Within PET-MAD-S 1.6 (machine-learned potential), rhombohedral RbK4CuBi2 in R-3m is found to have an arithmetic mean of the Voigt and Reuss shear moduli of 5.29 GPa, a VRH Young's modulus of 14.35 GPa, a C11 of 30.97 GPa, a C12 of 10.74 GPa, a C13 of 5.36 GPa and a C33 of 44.91 GPa.

Ga7AlTe2Se6 in P3m1 was studied in PET-MAD-S 1.6+D3(BJ) (machine-learned potential), where its arithmetic mean of the Voigt and Reuss shear moduli equals 18.42 GPa, its VRH Young's modulus equals 45.76 GPa, its C11 equals 91.53 GPa, its C12 equals 23.98 GPa, its C13 equals 10.52 GPa and its C33 equals 32.13 GPa.

Within MACE-MPA-0 (machine-learned potential), LiMgPtPb in F-43m is found to have an arithmetic mean of the Voigt and Reuss shear moduli of 27.12 GPa, a VRH Young's modulus of 71.85 GPa, a C11 of 86.18 GPa, a C12 of 59.31 GPa, a C44 of 43.26 GPa and a Poisson's ratio (Voigt–Reuss–Hill average) of 0.325.

Within DFT-PBEsol, orthorhombic MgGa2SnN4 in Pmm2 is found to have an arithmetic mean of the Voigt and Reuss shear moduli of 75.32 GPa, a VRH Young's modulus of 193.7 GPa, a Poisson's ratio (Voigt–Reuss–Hill average) of 0.286, a longitudinal sound velocity v_l (polycrystalline) of 6.721 km s⁻¹ and a speed of sound (shear waves, polycrystal) of 3.682 km s⁻¹.